DFT results

r²SCAN+rVV10 gives Sn-doped t-ZrO<sub>2</sub> (P42/nmc, 37.5% Sn on cation sites) (stress-free, Zr<sub>20</sub>Sn<sub>12</sub>O<sub>64</sub> SQS supercell, one configuration) (remark: not checked against measurements) a mean optical permittivity of 4.78.
LAK + Boltzmann transport with a constant relaxation time gives Ni<sub>6</sub>Si<sub>2</sub>B (P-62m) (r2SCAN-relaxed structure) (remark: the same calculation in r2SCAN missed its lab check on Hall coefficients for a constant mean free path; so anisotropic that a polycrystal's value can lie far from the mean) an ordinary weak-field Hall coefficient at 295 K (negative if electron-like) (field along a) of 1.59 ×10⁻¹⁰ m³/C, an ordinary weak-field Hall coefficient at 295 K (negative if electron-like) (field along c) of -1.82 ×10⁻¹⁰ m³/C and an ordinary weak-field Hall coefficient at 295 K (negative if electron-like) (averaged over directions) of 0.453 ×10⁻¹⁰ m³/C.
PBEsol + Boltzmann transport with a constant mean free path gives YPt<sub>2</sub>Sn (P6<sub>3</sub>/mmc) (r2SCAN-relaxed structure) (remark: the same calculation in r2SCAN missed its lab check; so anisotropic that a polycrystal's value can lie far from the mean) an apparent carrier density from the size of the mean Hall coefficient at 295 K of 2.24 ×10²² cm⁻³ and a Hall mobility at 295 K per nm of mean free path of 1.93 cm²/(V s).
DFT-r2SCAN predicts that Lu-doped wurtzite AlN with Lu on 33.3% of cation sites ((0001) growth plane, +2% biaxial strain, disorder represented by a single quasi-random Al<sub>32</sub>Lu<sub>16</sub>N<sub>48</sub> supercell) (remark: the same calculation in r2SCAN+rVV10 missed its lab check) has an optical permittivity perpendicular to c of 5.01 and an optical permittivity along c of 5.21.
r²SCAN on r²SCAN+rVV10 geometries predicts that the reaction C=C + H2O → C(OH)-CH of one molecule with one C=C bond in hydrogenated amorphous carbon (a-C:H) with 36% H (modelled as C96H54) (at one 1.35 Å bond picked for a low transition state, with the attacked C bonded to 3 C, and the double bond's other C to 3 C at angles of 109° and 115° to the bond) (remark: not checked against measurements; the glass is a bond-switching model) has an energy of the molecule beside the bond before it reacts (relative to the free gas and the empty glass) of -0.01 eV.
DFT-r2SCAN gives Cu on Ru's site at the I2 stacking fault on (0001) in ruthenium metal (P6<sub>3</sub>/mmc) a Bader charge of Cu (on the site nearest the fault plane) of 0.07 e, a distance from Cu to its nearest atom (on the site nearest the fault plane) of 2.674 Å, a Bader charge of Cu (far from the fault) of 0.07 e, a distance from Cu to its nearest atom (far from the fault) of 2.65 Å and a relaxation volume (far from the fault) of -1.2 Å³.
PBEsol (partly with r²SCAN force constants) + T-matrix and Boltzmann transport predicts that an In atom occupying a B lattice site in c-boron arsenide (electrically neutral) (remark: the same calculation in r2SCAN missed its lab check; from a small supercell, whose images affect the defect strongly) has a lattice thermal conductivity at 300 K (1e17 defects/cm³) of 1230 W/(m K), a lattice thermal conductivity at 300 K (1e18 defects/cm³) of 1060 W/(m K), a lattice thermal conductivity at 300 K (1e19 defects/cm³) of 505 W/(m K), a lattice thermal conductivity at 300 K (1e20 defects/cm³) of 134 W/(m K) and a lattice thermal conductivity at 300 K (1e21 defects/cm³) of 40.5 W/(m K).
r²SCAN+rVV10 gives CH3 adsorbed on amorphous SiO2 with 4.1 OH per nm² (coverage 0.69 per nm², intact) (remark: one small patch, and a learned potential made the glass; the surface is metastable, as it has a lower form) a deformation energy of the surface of 0.00 eV, a deformation energy of the adsorbate of 0.00 eV, an interaction energy of the deformed adsorbate and surface of -0.13 eV, a nonlocal dispersion term of the adsorption energy of -0.09 eV, a zero-point energy change on adsorption of 0.02 eV and a highest harmonic wavenumber of the adsorbate of 3292 cm-1.
LAK on r²SCAN geometries predicts that an O atom (bonded to 1 In and 3 Zn; 2.87 Å from the defect) at an O vacancy (charge +2; the missing O was bonded to 4 In; nearest metals In at 2.2 Å, In at 2.5 Å, In at 2.6 Å, In at 2.6 Å and Zn at 2.9 Å) in amorphous In-Zn-O with In:Zn = 1:3 (remark: such values missed their lab check; a learned potential made the glass) has a quadrupole coupling C_Q of ¹⁷O of -1.97 MHz.
DFT-r2SCAN gives a Zn atom (neighbours O at 1.95, 1.99, 1.99 and 2.22 Å; nearest metal Ga at 3.03 Å; 2.03 Å from the defect) at an O vacancy (charge +1; the missing O was bonded to 1 In, 1 Ga and 2 Zn; nearest metals Ga at 1.9 Å, Zn at 2.0 Å, In at 2.5 Å, Zn at 2.6 Å and Zn at 3.3 Å) in InGaZnO<sub>4</sub> in the amorphous phase (remark: not checked against measurements; a learned potential made the glass; it may ionize in a larger cell; the isotropic part lacks core polarization; this form is never the stable one in HSE06) an isotropic ⁶⁷Zn hyperfine coupling of 68.2 MHz, a principal ⁶⁷Zn hyperfine value (smallest in size) of 64.4 MHz, a principal ⁶⁷Zn hyperfine value (middle in size) of 65.0 MHz and a principal ⁶⁷Zn hyperfine value (largest in size) of 75.2 MHz.
PBE0-D3(BJ)/SMD//B3LYP-D4 gives hydrolysis of Si(OSiH<sub>3</sub>)<sub>3</sub>–OSiH<sub>3</sub> (a cluster mimicking SiO<sub>2</sub>) at the Si–O bond promoted by H<sub>3</sub>PO<sub>4</sub>(aq) (with 3 extra explicit water molecules and 1 M etchant, via an associative route other than the lowest route identified) (remark: this method missed its lab check) a Gibbs energy barrier at 25 °C (largest rise from the reactants or any minimum reached first) of 92.5 kJ/mol.
rev-vdW-DF2 gives molybdenum diphosphide (Cmc2<sub>1</sub>) (remark: not checked against measurements) a harmonic free energy of formation at 200 °C (from solid Mo and black phosphorus) of -0.527 eV/atom, a harmonic free energy of formation at 300 °C (from solid Mo and black phosphorus) of -0.521 eV/atom and a harmonic free energy of formation at 400 °C (from solid Mo and black phosphorus) of -0.516 eV/atom.